- cubic Ti4Rh4Sb3As (space group P-43m, #215): SOGGA median optical transition energy E_med 2.925 eV
- tetragonal calcium squarate (space group I41/amd, #141), +1.6% axial strain along [100] at fixed cross-section: r2SCAN average electron effective mass 2.13 m_e
- tetragonal Ba2CoLiN (space group P4/mmm, #123), in the Ba2CoAgN lattice: r2SCAN bulk modulus B0 52 GPa
- tetragonal Cs2SnH5F (space group I4mm, #107): SevenNet-0 (machine-learned potential) (remark: without LO-TO splitting) highest optical phonon frequency at Γ 1429 cm^-1
- C14H12O8S4 (space group P-1), at 4.5 GPa: r²SCAN+D4 calculated band-gap energy 0.82 eV
- monoclinic Ba2Ti2SnO8 (space group C2/m, #12): LC-ωPBE volume 14.9 A^3/atom
- orthorhombic Au6CdBi (space group Pmm2, #25): PBEsol formation energy -0.05 eV/atom
- orthorhombic IrPtCuAl3 (space group Pmm2, #25): HSE12s electronic DOS in a window of about ±0.2 eV centered on the Fermi energy 0.376 states/eV per atom
- tetragonal Mg2ZnSe2Te (space group I-4m2, #119): PBEsol elastic stiffness constant C33 62.93 GPa, elastic stiffness constant C44 18.81 GPa, polycrystalline Poisson's ratio ν (Hill average) 0.354, polycrystalline longitudinal elastic wave velocity vl 4.103 km/s, polycrystalline transverse sound velocity 1.953 km/s, Debye characteristic temperature from elastic data 217.9 K
- tetragonal ZrAgGe (space group I4/mmm, #139): r2SCAN electronic DOS in a window of about ±0.2 eV centered on the Fermi energy 0.262 states/eV per atom
- monoclinic Eu2Pt6Si (space group C2/m, #12): HISS total magnetic moment per atom 1.55 μB/atom
- tetragonal ZrFePd2 (space group I4/mmm, #139): PBEsol lowest zone-center optical phonon frequency (negative if imaginary) 131.5 cm^-1
- orthorhombic VCoGe (space group Pnma, #62), (001) plane strained biaxially by -2.4%, remaining dimensions unchanged: PBEsol (remark: doubtful: the average over energy may be far from the value at the Fermi level itself, and can even change the other way) electronic DOS in a window of about ±0.4 eV centered on the Fermi energy 0.856 states/eV per atom
- trigonal zinc monoxide (space group P3m1, #156), +2.4% axial strain in the [11-20] direction: mBJ average electron effective mass 0.33 m_e [experiment: unstrained ZnO (P63mc): electron mass = 0.27 m_e (mean value)]
- MgMn4S4Te (space group I-4m2): r2SCAN volume 24.2 A^3/atom
- Zn2Gd (space group Fd-3m): SCAN total magnetic moment per atom 0.00 μB/atom